Simulation summary

DFT-HSE06 run on α-aluminium oxide, Ge–Si complex (Ge_Al–Si_Al), charge -1, spin 1/2, about C3 symmetry, nucleus: Si with 6 O at 1.77 to 1.87 Å, part of the defect, 3.29 Å from the atom with the most spin (remark: this charge is never the stable one; the isotropic part lacks core polarization) finished: ²⁹Si isotropic hyperfine coupling constant = 1.76 MHz, b(²⁹Si) (A∥ = a + 2b) = -0.49 MHz